First-principles data

formula	space group	case	method	remark	result
GeSiO4	P-3m1	-	DFT-PBE	-	theoretical Eg (direct) 3.656 eV
SnSi7C8	R3m	strained +1.2% in shear between [0001] and [1-100]	DFT-PBEsol	-	theoretical VBM–CBM gap 0.50 eV
Na2LiCo3O6	C2/m	+3% (001) biaxial strain	DFT-PBE	-	cell length a 13.53 angstrom; length of lattice vector b 2.993 angstrom; lattice parameter c 5.946 angstrom; calculated density 4.719 g/cm^3; mean nearest-neighbour (NN) spacing 2.027 angstrom; minimum first-shell distance around O 1.937 angstrom
MoAg	Cmmm	+1% (100) biaxial strain	DFT-PBE	-	calculated density 10.26 g/cm^3; mean nearest-neighbour (NN) spacing 2.658 angstrom; minimum first-shell distance around Ag 2.658 angstrom; out-of-plane strain normal to (100) -1.640 %
TaMoC2	C2/m	-	DFT-PBEsol	-	V/N 10.6 A^3/atom
Nb4W3Mo	Pm	-4.5% biaxial strain in the (001) plane	PET-MAD-S 1.6 (machine-learned potential)	-	V/N 16.2 A^3/atom
zinc-blende SiGe	F-43m	-	DFT-PBE	-	V/N 22.0 A^3/atom
ZnHfO3	R3c	+2% biaxial strain in the (11-20) plane, other dimensions held	DFT-PBEsol	doubtful: a control may not isolate what it is meant to, or may not be quite as described	theoretical Eg (direct) 3.312 eV
TaWRu3Co3	P4mm	-	DFT-PBEsol	-	D(E) averaged from about 0.2 eV below to about 0.2 eV above EF 0.885 states/eV per atom
PtCoCuAl	P4mm	-	DFT-PBE	-	Fermi-surface average of vF 2.741 10⁵ m/s; spin polarization near the Fermi level -43.29 %; largest on-site spin moment 1.017 Bohr magnetons; ħω_p (directional average) 4.429 eV; in-plane Drude plasma frequency 4.603 eV; Drude ħω_p (c-axis component) 4.059 eV
ZnSnO2	P4mm	-	vdW-DF2	-	G_Hill 14.29 GPa; Hill Young's modulus EH 39.02 GPa; stiffness matrix element C11 100.7 GPa; stiffness matrix element C12 98.12 GPa; stiffness matrix element C13 28.21 GPa
corundum vanadium(III) oxide	-	-2% (10-10) biaxial strain	DFT-PBEsol	doubtful	D(E) averaged from about 0.2 eV below to about 0.2 eV above EF 0.358 states/eV per atom; spin polarization near the Fermi level 33.76 %